DFT results

Formula; Symmetry; Case; Theory; Remark; Result
HfCoV2Ge2; I4mm; -; r2SCAN+rVV10; -; electronic density of states near the Fermi level (within about 0.4 eV) 0.823 states/eV per atom
LiTi2C; Cm; -; vdW-DF-C09; -; electronic density of states near the Fermi level (within about 0.4 eV) 0.798 states/eV per atom
ZrCu2Si2; Fmmm; -; r2SCAN+SOC; -; electronic density of states near the Fermi level (within about 0.4 eV) 0.234 states/eV per atom
La2W4SiGe3C2; I4mm; -; MS1; -; "electronic density of states near the Fermi level (within about 0.4 eV) 0.430 states/eV per atom; formation energy referenced to the P4/mmm phases of LaW2Si2C and LaW2Ge2C -0.341 meV per atom"
CdNSe3; R-3; -; TASK; -; electronic density of states near the Fermi level (within about 0.4 eV) 0.177 states/eV per atom
VMo3; Fm-3m; -; DFT (r2SCAN); -; "electronic density of states near the Fermi level (within about 0.4 eV) 0.524 states/eV per atom; G_VRH 107.7 GPa; polycrystalline Young's modulus (Hill) 283.6 GPa; highest phonon frequency at q = 0 for the cell used in the calculation 281.5 cm-1; alloy formation energy referenced to the Im-3m phases of molybdenum and vanadium -103.0 meV per atom; Poisson's ratio from the Hill-averaged bulk and shear moduli 0.316"
Zn3CdS4; Pm-3m; -; DFT (LDA); -; "electronic density of states near the Fermi level (within about 0.4 eV) 0.185 states/eV per atom; highest phonon frequency at q = 0 for the cell used in the calculation 324.1 cm-1"
NbWRu6Si4; I4/mmm; +1% [001] uniaxial strain; WC; -; electronic density of states near the Fermi level (within about 0.4 eV) 0.529 states/eV per atom
V3Zn6Al2Ga; C2/m; -; optB86b-vdW; -; electronic density of states near the Fermi level (within about 0.4 eV) 0.403 states/eV per atom
Zr6ScGa2N3; C2/m; -; optB86b-vdW; -; electronic density of states near the Fermi level (within about 0.4 eV) 0.770 states/eV per atom
Os; P63/mmc; -; WC; doubtful; electronic density of states near the Fermi level (within about 0.4 eV) 0.578 states/eV per atom
Ta2Al5Co; Cmmm; -; LAK; not the ground state; "electronic density of states near the Fermi level (within about 0.4 eV) 0.429 states/eV per atom; near-EF spin polarization -32.57 %; highest spin magnetic moment among all atomic sites 2.208 μ_B"
ZrNbTiN3; P-3m1; -; MS-PBEl; -; electronic density of states near the Fermi level (within about 0.4 eV) 0.310 states/eV per atom
CoPd3Si8; Cmmm; same cell size and shape as CoNi3Si8; DFT-PBEsol; -; electronic density of states near the Fermi level (within about 0.4 eV) 0.141 states/eV per atom
La3SbBi2; Immm; -; DFT (r2SCAN); -; "electronic density of states near the Fermi level (within about 0.4 eV) 0.119 states/eV per atom; highest phonon frequency at q = 0 for the cell used in the calculation 139.6 cm-1"
Sn2Cu; I4/mcm; -; DFT (r2SCAN); -; "electronic density of states near the Fermi level (within about 0.4 eV) 0.380 states/eV per atom; highest phonon frequency at q = 0 for the cell used in the calculation 133.9 cm-1"